Calculated properties

1. barium hexafluoroantimonate [P-1], La dopant on a Ba site (La_Ba), growth conditions giving the lowest defect formation energy: r²SCAN+rVV10 with HSE06 band edges ΔHf (EF = E_VBM + Eg/2) -0.47 eV
2. ferroelectric LiNbO3 [R3c], interstitial Nb, in the growth that favours it most: r²SCAN with HSE06 band edges ΔEf(q = +5) with the Fermi energy at the VBM -17.37 eV, ΔEf(q = +4) with the Fermi energy at the VBM -13.45 eV, ΔEf(q = +3) with the Fermi energy at the VBM -9.52 eV, ΔEf(q = +1) with the Fermi energy at the VBM -0.86 eV, ΔEf(q = 0) with the Fermi energy at the VBM 3.48 eV, ΔEf(q = -1) with the Fermi energy at the VBM 7.83 eV
3. Sr2AlRhO6 [Fm-3m]: DFT-r2SCAN (remark: With all its spins parallel, the crystal lies 13 meV per spin above this order in r2SCAN, which is far more than in the model. So its spins don't follow the model, and none of these values can be relied on) Curie–Weiss temperature 54 K
4. Ga4SbAs3 [P-43m], As vacancy: DFT-HSE06 (+1/-1) charge transition level above the VBM 0.33 eV, (+1/-1) charge transition level below the CBM 0.53 eV
5. Ti3FeAl3Si2 [P-62m]: DFT-r2SCAN mean spins by Hirshfeld partitioning (Fe) 1.14 μB
6. YScPdAu [Amm2]: DFT-r2SCAN EFG tensor eigenvalue Vzz for Au 20.8 ×10²¹ V/m², electric field gradient asymmetry η at the gold nucleus 0.48
7. Fe5GeB2 [I4/mcm]: r²SCAN+SOC orbital contribution to the B magnetic moment with spins oriented along the c axis -0.003 μB, B orbital moment for magnetization along the a axis -0.003 μB
8. Cu2CoF6 [Cc], evaluated at temperature T = 300 K: r²SCAN+U wavenumber below which modes carry 50% of the heat in a polycrystal with 100 nm grains 58 cm-1, wavenumber below which modes carry 90% of the heat in a polycrystal with 100 nm grains 312 cm-1
9. V2MoMn3B4 [Amm2]: r²SCAN+SOC MAE density 0.026 MJ/m³, magnetocrystalline anisotropy energy 0.0052 meV per magnetic atom
10. SrCaAgAu [Amm2]: DFT-r2SCAN magnitude of e²qQ/h at the Au site 180 MHz, highest Au NQR frequency 90.4 MHz
11. V12AuGe3 [Pmmm]: DFT-r2SCAN EFG tensor eigenvalue Vzz for Au -3.66 ×10²¹ V/m², electric field gradient asymmetry η at the gold nucleus 0.43, magnitude of e²qQ/h at the Au site 48.4 MHz, highest Au NQR frequency 24.9 MHz
12. rhombohedral lanthanum aluminate [R-3c], H–Si complex (H_i–Si_Al): PBE0 pairing energy for Si_Al (q = +1) + H_i (q = -1) ⇌ (Si_Al-H_i) (q = 0) (positive = bound) 0.24 eV
13. YAlIrO6 [P-31c]: r²SCAN+SOC magnetocrystalline anisotropy energy 8.0 meV per magnetic atom
14. HfCu2Au8 [C2/m]: DFT-r2SCAN EFG tensor eigenvalue Vzz for Hf -4.71 ×10²¹ V/m², electric field gradient asymmetry η at the hafnium nucleus 0.36, magnitude of e²qQ/h at the Hf site 383 MHz, highest Hf NQR frequency 81.1 MHz
15. RbTeF6 [R-3m]: r²SCAN shifted to the HSE06 gap n⊥c (λ = 589 nm) 1.37, nc(589 nm) 1.26
16. VNiSi [Pnma]: DFT-r2SCAN (remark: The state that began with all its spins parallel has moments of quite other sizes, and lies 40 meV per spin above this order in r2SCAN, which is far less than in the model. So its spins don't follow the model, and none of these values can be relied on) Curie–Weiss temperature -691 K